Simulation summary

r2SCAN+rVV10 predicts that Rb<sub>4</sub>LiCe<sub>3</sub>Se<sub>8</sub> (R-3m) has a μ_0M_s of 0.023 T and a DOS spin polarization at E<sub>F</sub> of 100 %.